Computed values

We ran OFR2 on trigonal Cu2Sb2Th (P-3m1) (+2.25% (0001) biaxial strain) and found that its DOS within ~0.2 eV of EF is 0.102 states/eV per atom, its strain energy per atom is 14.00 meV/atom and its average in-plane stress (tensile positive) is 3.947 GPa. When orthorhombic Al3As3Ga4Sb4 (Imm2) is calculated with TASK (remark: doubtful), the CBM effective mass is 0.12 m_e. We ran r2SCAN meta-GGA on tetragonal CaH4Rb2 (I4/mmm) and found that its ΔEf is -0.43 eV/atom. When tetragonal ordered Sn0.625Si0.375 (P-4m2) (+3.38% shear, axes [110] and [001]) is calculated with GFN1-xTB (tight binding), the strain energy per atom is 2.396 meV/atom and the stress in shear is 0.847 GPa. We ran DFT (PBEsol) on Ti7AlN2 (Fm-3m) and found that its K0 is 174 GPa. We ran DFT (PBEsol) on rhombohedral BiFeO (R-3m) (remark: doubtful: it relaxed to a cell whose proportions differ from the given one's by over 8%) and found that its ΔEf is -0.51 eV/atom. We ran DFT (PBEsol) on rhombohedral ordered In0.75Ga0.25As0.25Sb0.75 (R3m) and found that its volume per atom is 31.5 Å3/atom. We ran PET-OMAD-S (machine-learned potential) on monoclinic Ir3Sn4 (C2/m) (-2.4% uniaxial strain parallel to [100]) and found that its volume per atom is 19.6 Å3/atom. When YCu2GeP (I4mm) (on the lattice of YRu2GeP) is calculated with vdW-DF2 (remark: doubtful), the DOS within ~0.2 eV of EF is 0.418 states/eV per atom. We ran HSE06+D3 on trigonal HgIInTe (P3m1) (+1.6% (0001) biaxial strain) and found that its calculated Eg^dir is 1.117 eV, its hole effective mass mh* harmonically averaged over directions is 0.327 m_e, its strain energy per atom is 2.790 meV/atom and its average in-plane stress (tensile positive) is 0.747 GPa. We ran HSE06 hybrid DFT on orthorhombic GaPtV (Cmcm) (-4.5% uniaxial strain parallel to [010]) (remark: doubtful) and found that its strain energy per atom is 24.20 meV/atom. We ran HSE06 hybrid DFT on G-phase Al12Mn (-1.5% (001) biaxial strain) and found that its calculated bandgap energy is 0.00 eV.